First-principles data

| crystal | space group | case | theory | result |
|---|---|---|---|---|
| monoclinic hafnium dioxide | P2_1/c, No. 14 | V_Hf–Li_i center, charge state -1 | DFT-r2SCAN | net atomic charge from Bader analysis for one O atom 1.9 Å from the center of the defect -1.27 e; net atomic charge from Bader analysis for one O atom 2.0 Å from the center of the defect -1.34 e; net atomic charge from Bader analysis for one O atom 2.1 Å from the center of the defect -0.71 e; net atomic charge from Bader analysis for one O atom 2.2 Å from the center of the defect -1.33 e; net atomic charge from Bader analysis for one O atom 2.3 Å from the center of the defect -0.75 e; net atomic charge from Bader analysis for one O atom 2.5 Å from the center of the defect -1.32 e |
| monoclinic zirconium oxide | - | C_O–Y_Zr center, charge -1, on the O site with 4 Zr at 2.15 to 2.27 Å, atom: O with 2 Zr at 2.01 to 2.11 Å and 1 Y at 2.22 Å, 2.2 Å from the defect | DFT-r2SCAN | ground-state Bader charge of O -1.31 e; Δq_Bader(O) relative to the pristine bulk -0.01 e |